* SrCu9Si4 in I4/mcm, #140, (001) face: r2SCAN meta-GGA (remark: on (001), next to Cu) barrier to splitting adsorbed H2 in r2SCAN 0.56 eV, barrier to splitting gaseous H2 in r2SCAN 0.477 eV, transition-state energy for splitting H2 in r2SCAN 0.48 eV
* Ca2MgIn8 in P4/mmm, (113) surface: r2SCAN meta-GGA (remark: on (113), nearest to In) barrier to splitting adsorbed H2 in r2SCAN 0.66 eV, barrier to splitting gaseous H2 in r2SCAN 0.573 eV, energy of H2's fragments side by side in r2SCAN 0.33 eV, transition-state energy for splitting H2 in r2SCAN 0.57 eV
* Sc2Co2Al in Immm, #71, (001) face: r2SCAN meta-GGA (remark: on (001), next to Sc) barrier to splitting adsorbed H2 in r2SCAN 0.15 eV, transition-state energy for splitting H2 in r2SCAN 0.00 eV
* wurtzite ZnO in P63mc, (10-10) surface: r2SCAN meta-GGA (remark: on (10−10), next to O and Zn) barrier to splitting adsorbed H2 in r2SCAN 0.24 eV, barrier to splitting gaseous H2 in r2SCAN 0.1 eV, energy of H2's fragments side by side in r2SCAN -0.34 eV, transition-state energy for splitting H2 in r2SCAN 0.10 eV
* ThP in Fm-3m, (100) surface: r2SCAN meta-GGA (remark: on (100), next to Th) barrier to splitting adsorbed H2 in r2SCAN 1.20 eV, barrier to splitting gaseous H2 in r2SCAN 1.064 eV, energy of H2's fragments side by side in r2SCAN 0.74 eV, transition-state energy for splitting H2 in r2SCAN 1.06 eV
* spinel MgIn2S4, (311) face: r2SCAN meta-GGA (remark: on (311), next to In and S) barrier to splitting adsorbed H2 in r2SCAN 0.41 eV, barrier to splitting gaseous H2 in r2SCAN 0.21 eV, energy of H2's fragments side by side in r2SCAN -0.06 eV, transition-state energy for splitting H2 in r2SCAN 0.21 eV
* Ni2GaO4 in Fd-3m, (100) surface: r2SCAN meta-GGA (remark: on the Ga side of (100), next to Ni and O) barrier to splitting adsorbed H2 in r2SCAN 0.74 eV, barrier to splitting gaseous H2 in r2SCAN 0.63 eV, transition-state energy for splitting H2 in r2SCAN 0.63 eV
* Ba4ZnSi3 in Pmm2, #25, (001) face: r2SCAN meta-GGA (remark: on the first side of (001), next to Ba and Zn) barrier to splitting adsorbed H2 in r2SCAN 0.17 eV, barrier to splitting gaseous H2 in r2SCAN 0.055 eV, energy of H2's fragments side by side in r2SCAN -0.84 eV, transition-state energy for splitting H2 in r2SCAN 0.05 eV
* Zn2GeTe4 in I-42m, #121, (101) face: r2SCAN meta-GGA (remark: on (101), next to Te and Zn) barrier to splitting adsorbed H2 in r2SCAN 0.91 eV, barrier to splitting gaseous H2 in r2SCAN 0.856 eV, energy of H2's fragments side by side in r2SCAN 0.73 eV, transition-state energy for splitting H2 in r2SCAN 0.86 eV
* Ag2HgSnSeS3 in Cm, #8, (010) face: r2SCAN meta-GGA (remark: on (010), next to Hg and S) barrier to splitting adsorbed H2 in r2SCAN 0.89 eV, barrier to splitting gaseous H2 in r2SCAN 0.826 eV, transition-state energy for splitting H2 in r2SCAN 0.83 eV
* Hf2CN in R-3m, #166, (10-14) face: r2SCAN meta-GGA (remark: on (10−14), next to C and Hf) barrier to splitting adsorbed H2 in r2SCAN 0.51 eV, barrier to splitting gaseous H2 in r2SCAN 0.36 eV, energy of H2's fragments side by side in r2SCAN 0.02 eV, transition-state energy for splitting H2 in r2SCAN 0.36 eV
* Y3BBr3 in I4_132, #214, (100) face: r2SCAN meta-GGA (remark: on (100), next to Y) barrier to splitting adsorbed H2 in r2SCAN 0.16 eV, transition-state energy for splitting H2 in r2SCAN -0.07 eV
* ScMoGe in P-62m, #189, (11-21) face: r2SCAN meta-GGA (remark: on the second side of (11−21), next to Mo and Sc) barrier to splitting adsorbed H2 in r2SCAN 0.07 eV, energy of H2's fragments side by side in r2SCAN -0.86 eV
* PdCu6 in R-3m, #166, (10-17) face: r2SCAN meta-GGA (remark: on (10−17), next to Cu and Pd) barrier to splitting adsorbed H2 in r2SCAN 0.28 eV, barrier to splitting gaseous H2 in r2SCAN 0.03 eV, energy of H2's fragments side by side in r2SCAN -0.63 eV, transition-state energy for splitting H2 in r2SCAN 0.03 eV
* Sc5Hf3N8 in R-3m, #166, (01-12) face: r2SCAN meta-GGA (remark: on the Sc3HfN4 side of (01−12), next to N and Sc) barrier to splitting adsorbed H2 in r2SCAN 0.66 eV, barrier to splitting gaseous H2 in r2SCAN 0.557 eV, energy of H2's fragments side by side in r2SCAN 0.50 eV, transition-state energy for splitting H2 in r2SCAN 0.56 eV
* Mn2Co21B6 in Fm-3m, #225, (111) face: r2SCAN meta-GGA (remark: on the MnB3 side of (111), next to Co) barrier to splitting adsorbed H2 in r2SCAN 0.02 eV, transition-state energy for splitting H2 in r2SCAN -0.05 eV
* Mg2ZrO4 in P4122, (001) surface: r2SCAN meta-GGA (remark: on (001), next to O and Zr) barrier to splitting adsorbed H2 in r2SCAN 0.44 eV, barrier to splitting gaseous H2 in r2SCAN 0.311 eV, transition-state energy for splitting H2 in r2SCAN 0.31 eV
* ZnAlAsSe in R3m, #160, (11-20) face: r2SCAN meta-GGA (remark: on (11−20), next to Al and As) barrier to splitting adsorbed H2 in r2SCAN 0.84 eV, barrier to splitting gaseous H2 in r2SCAN 0.783 eV, energy of H2's fragments side by side in r2SCAN -0.35 eV, transition-state energy for splitting H2 in r2SCAN 0.78 eV
* Sr16Ru15O48 in P-1, #2, (001) face: r2SCAN meta-GGA (remark: on the SrO side of (001), nearest to O and Sr) barrier to splitting adsorbed H2 in r2SCAN 0.15 eV, barrier to splitting gaseous H2 in r2SCAN 0.05 eV, transition-state energy for splitting H2 in r2SCAN 0.05 eV
* GdCdIn2 in Cmcm, #63, (110) face: r2SCAN meta-GGA (remark: on (110), next to Cd and Gd) barrier to splitting adsorbed H2 in r2SCAN 0.66 eV, barrier to splitting gaseous H2 in r2SCAN 0.606 eV, transition-state energy for splitting H2 in r2SCAN 0.61 eV
* Ta3Sb in Pm-3n, (211) surface: r2SCAN meta-GGA (remark: on (211), nearest to Ta) barrier to splitting adsorbed H2 in r2SCAN 0.05 eV, energy of H2's fragments side by side in r2SCAN -1.34 eV, transition-state energy for splitting H2 in r2SCAN -0.45 eV
* Mn2AlSi in I4/mmm, #139, (112) face: r2SCAN meta-GGA (remark: on (112), next to Mn) barrier to splitting adsorbed H2 in r2SCAN 0.07 eV, transition-state energy for splitting H2 in r2SCAN -0.06 eV
* Ti3CSb in Imma, #74, (101) face: r2SCAN meta-GGA (remark: on the Ti3C2 side of (101), next to Ti) barrier to splitting adsorbed H2 in r2SCAN 0.04 eV, transition-state energy for splitting H2 in r2SCAN -0.40 eV, energy of H2's fragments side by side in r2SCAN -2.38 eV
* Zn2SeS in P-4m2, #115, (112) face: r2SCAN meta-GGA (remark: on (112), nearest to S and Zn) barrier to splitting adsorbed H2 in r2SCAN 1.24 eV, barrier to splitting gaseous H2 in r2SCAN 1.174 eV, energy of H2's fragments side by side in r2SCAN 0.78 eV, transition-state energy for splitting H2 in r2SCAN 1.17 eV